Simulation summary

We ran r²SCAN on an excess carbon atom in a-Ti35Al15N50 (average of cells, highest saddle of the minimax percolating path) (remark: a learned potential made the glass) and found that its C–host nearest-neighbor distance is 1.71 Å and its Nc of C is 5.